{"formula": "AuSb", "sg": "Pnma", "case": "In substituting for Sb, 1 in 16", "xc": "r2SCAN", "remark": "doubtful: it includes the strain energy of another functional's geometry", "substitution energy [eV]": -0.49}
{"formula": "trigonal MoTiS3Te", "sg": "P3m1", "case": "In_Mo (next to 6 S), sublattice concentration 1/6", "xc": "LDA", "remark": "doubtful: it includes the strain energy of another functional's geometry", "substitution energy [eV]": 3.96}
{"formula": "tetragonal Au2Ti", "sg": "I4/mmm", "case": "Ag_Au, sublattice concentration 1/18", "xc": "PET-OMat-S (machine-learned potential)", "substitution energy [eV]": 0.64}
{"formula": "monoclinic Al3Au7La2", "sg": "P2/m", "case": "Pb_Al (next to 2 Al and 6 Au), sublattice concentration 1/6", "xc": "LDA", "remark": "doubtful: it includes the strain energy of another functional's geometry", "substitution energy [eV]": 1.05}
{"formula": "hexagonal GaMo4GeC2", "sg": "P-6m2", "case": "Sb_Ge, sublattice concentration 1/4", "xc": "PBEsol", "substitution energy [eV]": 0.87}
{"formula": "ilmenite-type magnesium metagermanate", "case": "W_Mg, sublattice concentration 1/8", "xc": "WC", "remark": "doubtful: it includes the strain energy of another functional's geometry", "substitution energy [eV]": 7.10}
{"formula": "hexagonal NbLiTe2", "sg": "P6_3/mmc", "case": "Ti_Nb, sublattice concentration 1/8", "xc": "SevenNet-l3i5 (machine-learned potential)", "substitution energy [eV]": -0.74}
{"formula": "monoclinic Ba5Sb4", "sg": "P2_1/c", "case": "Pb_Sb (7-fold site), sublattice concentration 1/16", "xc": "r2SCAN", "substitution energy [eV]": 1.92}